First-principles data

formula & symmetry & functional & remark & excess enthalpy over a mechanical mixture of P-1 Sr5Sb3O12 and P-1 Sr5P3O12 [meV/atom] \\
\hline
Sr5Sb2PO12 & P-1 & SevenNet-0 (machine-learned potential) & doubtful: the cell and its end members may not have kept one structure & 73.43 \\